Calculated properties

cubic FeS2 / time-dependent LDA / energy of the dominant peak in the electron energy-loss spectrum from time-dependent DFT: 25.2 eV
VAg3O4 (P-43n) / r2SCAN / total magnetic moment per atom: 0.00 μB per atom